DFT results

According to rev-vdW-DF2, the band of the antisymmetric deformation of CH3 bonded to Si (6 modes per cell) at the reacting site before the step O-SiMe3* + MoO2Cl2 → O-MoO2Cl* + SiMe3Cl (earlier: SiMe3(NMe2) binds at O-H and loses NMe2 as HNMe2) on α-cristobalite SiO2(101) with 4.9 single silanols per nm² (1.6 nm² cell) (remark: not checked against measurements) has an infrared intensity per cell for polarization perpendicular to the surface of 9.1 km/mol.